When OsInO₄ (space group P2₁/c) is calculated with HSE06 hybrid DFT, the calculated electronic band gap is 2.04 eV.

When MoLa₂O₆ (space group R3̄) is calculated with r2SCAN meta-GGA, the K0 is 63 GPa.

When Mn₅N (space group P6̄m2) is calculated with GGA-PBEsol, the average volume per atom is 9.4 Å³/atom.

We ran r2SCAN meta-GGA on Al₈Fe₄La (space group P1) and found that its average volume per atom is 15.4 Å³/atom.

When PbMnZrO5 (space group R-3) is calculated with r2SCAN+U+rVV10 (remark: the magnetic order is undecided), the magnetization M is 0.38 μB/atom.

When Ca3AsP (space group R3c) is calculated with r2SCAN meta-GGA, the magnetization M is 0.00 μB/atom.

We ran HSE06 hybrid DFT on Cs2ScInSn3 (space group Pnma) and found that its calculated lowest direct bandgap is 1.24 eV and its calculated band-gap energy (incl. SOC) is 1.21 eV.

When CrP₂N₅ (space group P1) is calculated with r2SCAN+rVV10, the average volume per atom is 12.5 Å³/atom.

When Mn₃Ta₂Ge (space group P3̄m1) is calculated with r2SCAN meta-GGA, the modulus of rigidity is 124 GPa and the elastic modulus (E) is 317 GPa.

When Ga₂ZnNiCo₂(112̄0) surface (space group P3̄m1) is calculated with r2SCAN meta-GGA, the electron work function is 4.79 eV.

We ran r2SCAN meta-GGA on Ca₃Sb (space group I4̄) and found that its magnetization M is 0.00 μB/atom.

When PdGeAs₂ (space group R3̄) is calculated with r2SCAN+rVV10, the ΔEf is -0.16 eV per atom.

When Pt₁₂BF₄PO₄₄S₁₀ (space group P2) (start: HSE06) is calculated with GW (G0W0 from HSE06), the calculated electronic band gap is 3.18 eV.

We ran r2SCAN meta-GGA on Bi₂BaO₅(112) surface (space group Cmcm) and found that its ionization potential is 4.91 eV.

Experiment gives MnMoO4 (monoclinic, C2/m) a formation enthalpy of -1191.6 kJ/mol, or -2.0584 eV/atom (298 K). When wolframite-type MnMoO4 (space group P2/c) is calculated with r2SCAN meta-GGA, the ΔEf is -2.16 eV per atom.

We ran r2SCAN meta-GGA on Ga₂CuSi₂ (space group Cmcm) and found that its average volume per atom is 17.1 Å³/atom.

When Ca2SCl2 (space group R-3m) (scheme: MBD-FI, parts: layers) is calculated with HSE06 without dispersion (on r2SCAN+rVV10's structures), the E_exf (HSE06, no dispersion) is -1.8 meV/Å^2.

When KTcO(AsO4) (space group P-1) is calculated with r2SCAN meta-GGA, the average volume per atom is 13.0 Å³/atom.

We ran r2SCAN meta-GGA on Tl5Si2 (space group Cmmm) and found that its ΔEf is 0.04 eV per atom.

We ran r2SCAN meta-GGA on Co3Cu2H3 (space group I4/mmm) and found that its largest atomic magnetic moment is 1.54 μB, its saturation magnetization is 0.00 T, its magnitude of the spin polarisation P at the Fermi energy is 0.00 % and its energy of the lowest non-ferromagnetic order relative to the ferromagnetic state is -43 meV per magnetic atom.

We ran r2SCAN meta-GGA on YCu5O4 (space group P2/c) and found that its density ρ is 5.61 g/cm³, its energy above the convex hull of competing phases is 67 meV/atom and its cohesive energy is 4.78 eV per atom.

We ran r2SCAN meta-GGA on LaCr3 (space group P4/nmm) and found that its average volume per atom is 21.5 Å³/atom.

When PtScSi (space group Pnma) is calculated with r2SCAN meta-GGA, the magnetization M is 0.00 μB/atom.

When Sb2N2S3F12 (space group C2) is calculated with r2SCAN+rVV10, the magnetization M is 0.00 μB/atom.